Calculated properties

1. Ga₂Zn₂Ce in I4/mmm, No. 139: DFT (r2SCAN) density of electronic states at ε_F 0.42 per eV per atom